Calculated properties

BaPbZr2O6 in Fm-3m, No. 225 | DFT (r2SCAN) | ΔEf -3.13 eV per atom
W4S3Se5 in P3m1, -1% biaxial strain in the (0001) plane | PBE+D3(BJ) | electron effective mass 0.48 m0